{"formula": "C8H10", "sg": "P21/c", "xc": "r²SCAN+D3(BJ)", "electron effective mass [m_e]": 2.09}
{"formula": "In3AlO6", "sg": "Cmc21", "xc": "PBEsol", "electron effective mass [m_e]": 0.18}
{"formula": "WMoAs2Br2", "sg": "P3m1", "case": "+1% biaxial strain in the (0001) plane", "xc": "r²SCAN+D3(BJ)", "electron effective mass [m_e]": 0.55}
{"formula": "NaBiS2", "sg": "Cmmm", "xc": "LAK", "electron effective mass [m_e]": 0.17}